First-principles data

When IrNi₅ (C2/m) is calculated with MACE-MPA-0 (machine-learned potential) (remark: without LO-TO splitting), the highest zone-center phonon frequency is 240 cm-1.

When Pd₆Al₅ (Immm) is calculated with MEAM (force field) (remark: without LO-TO splitting), the highest zone-center phonon frequency is 335 cm-1.

When Pb₅S₃SeTe (Imm2) is calculated with DFT (PBEsol) (remark: without LO-TO splitting), the highest zone-center phonon frequency is 212 cm-1.

When Sc₃CoGa₃Sn₂ (P6̄2m) is calculated with DFT (PBEsol) (remark: without LO-TO splitting), the highest zone-center phonon frequency is 248 cm-1.

When Ca₂PbI₆ (P3̄1m) is calculated with MACE-MPA-0+D3(BJ) (machine-learned potential) (remark: without LO-TO splitting), the highest zone-center phonon frequency is 178 cm-1.

When Cs₄PtO₄ (I4/m) is calculated with DFT (PBEsol) (remark: without LO-TO splitting), the highest zone-center phonon frequency is 621 cm-1.

We ran DFT (PBEsol) on PbCd₃S₄ (Cm) (remark: without LO-TO splitting) and found that its highest zone-center phonon frequency is 308 cm-1.

When Ca2Mg3Y (P4/mmm) is calculated with PET-OMat-S (machine-learned potential) (remark: without LO-TO splitting), the highest zone-center phonon frequency is 209 cm-1.

We ran EAM (force field) on W₆Ag (R3̄) (remark: without LO-TO splitting) and found that its highest zone-center phonon frequency is 208 cm-1.

When Pt₂B (Pnnm) is calculated with PET-OMat-S (machine-learned potential) (remark: without LO-TO splitting), the highest zone-center phonon frequency is 595 cm-1.

When Sc2RuCo (P4/mmm) is calculated with DFT (PBEsol) (remark: without LO-TO splitting), the highest zone-center phonon frequency is 324 cm-1.

When TaNi₅ (Cmmm) is calculated with DFT (PBEsol) (remark: without LO-TO splitting), the highest zone-center phonon frequency is 277 cm-1.